Computed values

Crystal & Symmetry & Functional & Volume [Å³ per atom] \\
\hline
orthorhombic Cr1 In1 Mn1 S4 & Imma & DFT (r2SCAN) & 20 \\
TlAuCl2 & C2/m & r2SCAN+rVV10 & 27 \\
orthorhombic Al1 Cs2 H3 & Cmcm & HSEsol & 26 \\
tetragonal Fe7 Mn2 Pt3 Si8 & P4/mmm & DFT-PBE & 12 \\
rhombohedral K1 Mn1 N1 O4 & R-3 & r2SCAN+U & 13 \\
orthorhombic C2 Ni1 Y1 & Amm2 & DFT (r2SCAN) & 12 \\
cubic Al2 Hf1 & Fd-3m & DFT (r2SCAN) & 17 \\
triclinic Ag2 As1 O6 Rh1 & P-1 & DFT (r2SCAN) & 13 \\
rhombohedral Al1 Co1 Mn1 Pt1 & R-3m & DFT (r2SCAN) & 13 \\
orthorhombic Ba1 S3 Sn1 & Pnma & r2SCAN+rVV10 & 24 \\
orthorhombic LuO(OH) (lutetium oxyhydroxide) & Pnma & r2SCANh & 11 \\
monoclinic Co1 Fe2 Ru1 Sb8 & P2/m & DFT (r2SCAN) & 21 \\